{"formula": "H2S/α-cristobalite SiO2(101), single-silanol density 4.9 nm⁻²", "case": "associative (non-dissociative) adsorption at 0.61 nm⁻²", "xc": "r2SCAN+rVV10", "net Bader charge on the adsorbate [e]": 0.04, "vacuum level shift on adsorption [eV]": 0.04}
{"formula": "RuO(PhEt) adsorbed on Ru(10-15)", "case": "PhEt: ethylbenzene", "xc": "rev-vdW-DF2", "net Bader charge on the adsorbate [e]": -0.84, "work function change on adsorption (one adsorbate per 1.69 nm²) [eV]": -0.60, "highest harmonic wavenumber of the adsorbate [cm-1]": 3059}
{"formula": "Mo(cyclo-CCHCHCHCH)(CH2CHCH2)(CO)2 adsorbed on the Mo(110) surface", "xc": "rev-vdW-DF2", "net Bader charge on the adsorbate [e]": -2.97, "work function change on adsorption (one adsorbate per 1.75 nm²) [eV]": -0.48, "highest harmonic wavenumber of the adsorbate [cm-1]": 3116}